DFT results

crystal	space group	system	functional	remark	result
tetragonal BiAlPt₂Zr₂	I4̄2d	(110) face, 11.2 Å film	r2SCAN meta-GGA	-	conduction band minimum below the vacuum level 3.92 eV
tetragonal AlZn₂Rh₄Ti	P4/mmm	Ta incorporated on the Ti sublattice, 1 in 4	PET-OMat-S (machine-learned potential)	-	substitution energy E_sub 0.53 eV
trigonal MoV₅	P3̄m1	W incorporated on the vanadium sublattice (site 1 of 3), 1 in 30	MS-B86bl	doubtful: it includes the strain energy of another functional's geometry	substitution energy E_sub -0.21 eV
trigonal Al₄Ga₃InSe₈	P3m1	neutral Ga-on-Se antisite defect (site 5 of 8), 48-atom cell, from the pure elements	MACE-MPA-0 (machine-learned potential)	doubtful: it includes the strain energy of another functional's geometry	E_form 2.36 eV
HfNi6Si4	P-6m2	neutral Ni vacancy (11-fold site), 33-atom cell	r2SCAN+rVV10	doubtful: the average over energy may be far from the value at the Fermi level itself, and can even change the other way	DOS within ~0.4 eV of EF 0.463 states/eV per atom
trigonal Pd₂LaBaP₂	P3̄m1	-	r2SCAN meta-GGA	-	lattice parameter a 4.246 angstrom; cell parameter along the c axis 8.754 angstrom; ρ_calc 6.696 g cm⁻³; mean distance to the closest neighbouring atom 2.724 angstrom; separation of the closest pair of atoms 2.452 angstrom
orthorhombic Zn₂Cd₃Se₄Te	Imm2	neutral Cd vacancy defect (next to 2 Se and 2 Te), 30-atom cell	r2SCAN meta-GGA	-	average outward displacement of the defect's nearest neighbors -0.363 angstrom; maximum host-atom displacement 0.919 angstrom
SnSSe	-	neutral S-on-Se antisite defect in a sheet, 24-atom cell	MS0	-	ionization energy 6.67 eV